{"formula": "monoclinic La2TaMoN5", "sg": "P2_1, #4", "xc": "DFT-r2SCAN", "N(E_F) including spin-orbit coupling [per eV per atom]": 0.11}
{"formula": "tetragonal La2Ir3ZnP4", "sg": "P-4m2, #115", "xc": "DFT-r2SCAN", "La 5d orbital occupancy per atom": 2.4, "La 5d-band center vs. E_F (occupied states) [eV]": -3.29, "La 4f orbital occupancy per atom": 0.2, "La 4f-band center vs. E_F (occupied states) [eV]": -2.03, "Ir 5d orbital occupancy per atom": 8.0, "Ir 5d-band center vs. E_F (occupied states) [eV]": -3.36}